Computed values

[DFT-r2SCAN] InGaZnO4 in the amorphous state, O atom (bonded to 1 In, 1 Ga and 2 Zn; 3.43 Å from the defect) at an O vacancy (charge +2; the missing O was bonded to 1 Ga and 3 Zn; nearest metals Zn at 2.1 Å, Zn at 2.6 Å, Zn at 2.7 Å, Ga at 2.9 Å and In at 3.5 Å) (remark: such values missed their lab check; a learned potential made the glass): C_Q(¹⁷O) = 1.89 MHz, asymmetry ηQ of the quadrupole coupling tensor = 0.85